First-principles data

crystal; symmetry; method; remark; formation energy [eV/atom]
Mo4HgPb; C2/m; r2SCAN; doubtful: it includes the strain energy of another functional's geometry; 0.45
AlGaSe3; C2/m; r2SCAN; doubtful: it includes the strain energy of another functional's geometry; -0.71
Ge2ZrSiO6; Pmm2; MACE-MPA-0 (machine-learned potential); -; -2.16
In3Ag5O4; C2/m; PW91; doubtful: it includes the strain energy of another functional's geometry; -0.27
SrSnBr4; P4/nmm; r2SCAN+D3(BJ); -; -1.68
Zr2CoCu; Pm; TPSS; doubtful: it includes the strain energy of another functional's geometry; -0.22
Pt6GeSi2; P-6; rSCAN; doubtful: it includes the strain energy of another functional's geometry; -0.55
Zn2Hg2SeTe3; Cm; PBE; -; -0.30
ZrTaN2; P4/mmm; LAK; doubtful: it includes the strain energy of another functional's geometry; -1.30
Mg2GeSiO6; R3; MACE-MPA-0+D3(BJ) (machine-learned potential); -; -2.68
LiAu7O4; C2/m; PBEsol; -; -0.16
Zn6Sb3BrCl2; P31m; PBE+D4; doubtful: it includes the strain energy of another functional's geometry; -0.27